| crystal | space group | method | result |
|---|---|---|---|
| VIr2Pd | Ama2 | r2SCAN meta-GGA | resistivity times mean free path along worst axis 19.2 ×10⁻¹⁶ Ω m² |
| Bi2CLa2Sc2 | #139 | r²SCAN+rVV10 | interband ε2 (0.5 eV) 38; interband ε2 (0.75 eV) 19; interband ε2 (1 eV) 14; interband ε2 (1.25 eV) 9.8; interband ε2 (1.5 eV) 8.1; interband ε2 (2 eV) 8.8 |
| AgMnF4·4H2O | P21/m | r²SCAN+U+rVV10 | mean electron effective mass 4.80 m_e |
| HgMn4Cl8 | C2/m | r²SCAN+U | electron density of states mass 5.4 m_e; effective density of conduction states at 300 K 3.2e+20 per cm³; distance to the next conduction band of its spin 0.16 eV; distance to the conduction bottom of the other spin 0.01 eV; hole mass 1.4 m_e; hole density of states mass 5.3 m_e |